formula & system & method & remark & Hf 4f7/2 binding energy (referenced to the vacuum level of the adsorbate-free surface, calibrated to one measured line) [eV] \\
\hline
monoclinic HfO$_2$ ($\bar{1}$11) surface after fluorination (18.3 × 10¹⁴ F atoms/cm²) & surface Hf atom (bonded to 4 F and 4 O; 2.2 Å below the adsorbate-free surface's top heavy atom) beside intact adsorbed ClF3, at a coverage of 0.76/nm² & HSE06 ΔSCF on r2SCAN+rVV10 geometries & its lab check passed, but had no case like this; the surface is metastable, as it has a lower form; partly dissociated, with a bond stretched by over 18%; its calibration, in a metal, may not carry over; a bond of the surface opens; less sure for a transition metal in a compound & 24.89 \\